First-principles data

CoNi [P-3m1] / PBEsol+SOC / magnetic moment: 1.13 μB/atom [experiment: CoNi (Fm-3m): saturation moment per atom = 1.2 μB (extrapolated to 0 K and infinite field, magnetic induction)]
Co7Au2 [P-31m] / GGA-PBEsol / magnetic moment: 1.29 μB/atom
bilayer strontium ruthenate [I4/mmm, No. 139], ε_biax = -0.8% in the (001) plane / r²SCAN / magnetic moment: 0.34 μB/atom
TiBrI2 [Ama2, No. 40], uniaxial strain ∥ [010]: +1% / DFT-LDA (remark: doubtful: the k-mesh, or the interpolation on it, may be too coarse) / magnetic moment: 0.12 μB/atom
Ti7Te [Fm-3m], on the lattice of Zr7Te / GGA-PBEsol / magnetic moment: 0.05 μB/atom
Mn6Ge2P [P-62m, No. 189], ferromagnetic / HSE / magnetic moment: 1.10 μB/atom
TiMoTaO6 [P-31c], -3% uniaxial strain along [11-20] / HSE / magnetic moment: 0.33 μB/atom
Mn5Te4 [I4/m, No. 87], ferromagnetic / GGA-PBEsol (remark: doubtful: it relaxed to a cell whose proportions differ from the given one's by over 8%) / magnetic moment: 1.00 μB/atom
Fe3VTa2 [R-3m, No. 166] / r²SCAN (remark: doubtful) / magnetic moment: 0.92 μB/atom
OsF2I2 [Cmmm, No. 65] / HSE / magnetic moment: 0.00 μB/atom
Pd5Pt2Fe2Mn [P4mm, No. 99] / vdW-DF2 / magnetic moment: 1.17 μB/atom
CoRu2W [R-3m, No. 166] / GGA-PBEsol / magnetic moment: 0.48 μB/atom
MnNi6Cd [P-6m2] / r²SCAN-L / magnetic moment: 0.84 μB/atom
CoFeCrYC [Pmmm, No. 47] / r²SCAN / magnetic moment: 0.78 μB/atom
FeCaSrRaSe6 [F-43m, No. 216] / PBEsol+U / magnetic moment: 0.37 μB/atom
ReU3O12 [Im-3m, No. 229], ε_biax = +1.5% in the (110) plane / r²SCAN / magnetic moment: 0.06 μB/atom